tetragonal SnO, Cl dopant on an O site by r2SCAN+rVV10 -> net atomic charge of Cl from Bader analysis, defect charge state +1 -0.69 e
F + Re system (two neutral atoms in free space), lowest potential curve found, separated-atom asymptote set to zero by scalar-relativistic Hartree-Fock (remark: not checked against measurements; lacks spin-orbit coupling, which matters here) -> interaction energy ΔE$_{int}$ at 1.4 Å 5.926 eV, interaction energy ΔE$_{int}$ at 1.5 Å 1.970 eV, interaction energy ΔE$_{int}$ at 1.6 Å -0.263 eV
amorphous In-Zn oxide (In:Zn = 2:1), O atom (neighbours Zn at 1.97 Å (which has 4 O), In at 2.11 Å (4 O), In at 2.17 Å (6 O); 2.33 Å from the defect) at an O vacancy (charge +2; the missing O was bonded to 3 In and 1 Zn; nearest metals In at 2.1 Å, In at 2.2 Å, Zn at 2.3 Å, In at 2.7 Å and Zn at 3.2 Å) by LAK on r2SCAN geometries (remark: such values missed their lab check; a learned potential made the glass; includes a lasting rearrangement of the glass) -> ¹⁷O quadrupole coupling C_Q (eQV_zz/h) 4.67 MHz, electric-field-gradient (EFG) asymmetry η 0.35
4H-SiC (space group P6$_3$mc), H interstitial migration, path: the lowest for long-range travel within one plane, charge +1 by HSE06 (remark: a rival form or path lies close; not checked against measurements) -> lowest principal value of the elastic dipole difference, saddle point minus orientation-averaged ground state (positive = expansive) -6.2 eV, intermediate principal value of the saddle-point elastic dipole tensor relative to the orientation-averaged ground state (positive = expansive) 0.4 eV, highest principal value of the activation elastic dipole tensor (saddle point minus orientation-averaged ground state, positive for expansion) 2.4 eV
reaction Ir(cod)Cp(g) → Ir(s) + 35/4 C(s) + 17/4 CH4(g), cod: 1,5-cyclooctadiene by RPBE//rev-vdW-DF2 (remark: this method missed its lab check, putting depositions too far uphill) -> reaction energy from total electronic energies -4.98 eV, thermodynamic driving force as ΔG of reaction at 200 °C, each gas at 1 bar -7.28 eV, thermodynamic driving force as ΔG of reaction at 300 °C, each gas at 1 bar -7.71 eV, thermodynamic driving force as ΔG of reaction at 400 °C, each gas at 1 bar -8.12 eV
C$_2$H$_6$ on Ru(0001) with every fcc hollow filled by H, molecular adsorption, coverage 0.99 nm⁻² by rev-vdW-DF2 (remark: not checked against measurements) -> energy of adsorption, negative when adsorption is favorable -0.20 eV
InCl$_2$ + NH$_3$⁺ product channel in the gas-phase dissociation of InCl$_2$(NH$_3$)⁺ by ωB97M-V//ωB97X-D3(BJ) (remark: not checked against measurements) -> fragmentation energy at 0 K 4.05 eV
α-quartz SiO$_2$, C dopant on a Si site adjacent to H at an interstitial site, charge 0, spin 1/2, about C1 symmetry, nucleus: Si with 4 O at 1.61 to 1.65 Å, 2.66 Å from the atom with the most spin by HSE06 (remark: this charge is never the stable one; the isotropic part lacks core polarization) -> ²⁹Si Fermi contact term -10.5 MHz, silicon-29 dipolar hyperfine coupling constant (A∥ − A$_{iso}$)/2 -1.72 MHz
MoS$_2$ (space group P6$_3$/mmc), 2H, uniaxial tensile stress along [2$\bar{1}$$\bar{1}$0] by optB88-vdW -> true stress at 1% elongation 1.88 GPa, true stress at 2.5% elongation 4.44 GPa, true stress at 5% elongation 8.02 GPa, true stress at 7.5% elongation 10.8 GPa, true stress at 10% elongation 13.0 GPa, true stress at 12.5% elongation 14.6 GPa
wurtzite GaN (space group P6$_3$mc), Cu dopant on a Ga site, μ$_{tot}$(q = -1) = 1 μB, μ$_{tot}$(q = -2) = 0 μB by DD-r2SCAN -> generalized coordinate change ΔQ, charge states -1/-2 1.03 amu^½ Å, max. atomic displacement, -1/-2 0.14 Å
adlayer of tmeda on Si-terminated CoSi2(111), 1.49 nm² cell, tmeda: tetramethylethylenediamine by rev-vdW-DF2 (remark: not checked against measurements) -> average adsorption energy per adsorbate at a coverage of 0.7 nm⁻² (negative if bound) -1.73 eV, average adsorption energy per adsorbate at a coverage of 1.3 nm⁻² (negative if bound) -1.53 eV, average adsorption energy per adsorbate at a coverage of 2.7 nm⁻² (negative if bound) -1.26 eV
the reaction CCCCC* → CCC* + C2* on Si-terminated NiSi2(111) by harmonic transition-state theory on optB88-vdW//rev-vdW-DF2 (remark: the same calculation in rev-vdW-DF2 missed its lab check on barriers; the surface itself rearranges) -> log10 of the forward rate coefficient in s⁻¹ at 200 °C 1.6, log10 of the forward rate coefficient in s⁻¹ at 300 °C 3.4, log10 of the forward rate coefficient in s⁻¹ at 400 °C 4.7, log10 of the reverse reaction rate per site in s⁻¹ at unit coverages and 300 °C 8.2